With DFT-r2SCAN, we obtain for Mn2FeAl3 (P4/mmm) a bulk modulus of 119 GPa. With DFT-r2SCAN, we obtain for HgMg3Te4 (P-43m, No. 215) a bulk modulus of 38 GPa. With r2SCAN+rVV10, we obtain for Sn4ZrCd3Cu8Te8Se8 (Imm2, No. 44) a bulk modulus of 52 GPa. Calculations on Cu2NiMn3O8 (R-3m) with DFT-r2SCAN yield a bulk modulus of 177 GPa. With DFT-r2SCAN, we obtain for InAgTeSe (I2_12_12_1, No. 24) a bulk modulus of 45 GPa. With r2SCAN+rVV10, we obtain for Cu16Mg8PtGe7Te32 (I-42m) a bulk modulus of 53 GPa. Calculations on CaHf2P3 (P63/mmc) with DFT-r2SCAN yield a bulk modulus of 103 GPa. Calculations on PtMo (Pmma, No. 51) with r2SCAN+rVV10 yield a bulk modulus of 306 GPa. With DFT-r2SCAN, we obtain for In2CuAsTe2 (I-4m2, No. 119) a bulk modulus of 52 GPa. With r2SCAN+rVV10, we obtain for Pb3Na2I8 (C2/m, No. 12) a bulk modulus of 17 GPa. Calculations on OsY2 (I4/mmm, No. 139) with r2SCAN+rVV10 yield a bulk modulus of 68 GPa. With DFT-r2SCAN, we obtain for Mn5Ge (Amm2, No. 38) a bulk modulus of 81 GPa. With DFT-r2SCAN, we obtain for PtKAs (P2_13, No. 198) a bulk modulus of 60 GPa. With r2SCAN+rVV10, we obtain for ZrSc2N2 (Immm, No. 71) a bulk modulus of 165 GPa. Calculations on CaZrP2 (I41/amd) with DFT-r2SCAN yield a bulk modulus of 88 GPa. Calculations on GaCd7 (P-6m2, No. 187) with DFT-r2SCAN yield a bulk modulus of 47 GPa. With DFT-PBEsol, we obtain for NbGe (P2_13, No. 198) a bulk modulus of 174 GPa. Calculations on ZrNi16Sr15O48 (P1, No. 1) with r2SCAN+U yield a bulk modulus of 87 GPa. Calculations on Ru3Zr2Y (P4/mmm, No. 123) with DFT-r2SCAN yield a bulk modulus of 164 GPa. Calculations on MoHfO4 (C2/m, No. 12) with r2SCAN+U yield a bulk modulus of 230 GPa. Calculations on Al2Fe3Si (P-3m1, No. 164) with DFT-r2SCAN yield a bulk modulus of 117 GPa. Calculations on InBi3S6 (P2_1/m, No. 11) with r2SCAN+rVV10 yield a bulk modulus of 42 GPa. With DFT-PBEsol, we obtain for B1 ScS a bulk modulus of 111 GPa. Calculations on Ag2BaF4 (I4_1/a, No. 88) with DFT-r2SCAN yield a bulk modulus of 41 GPa.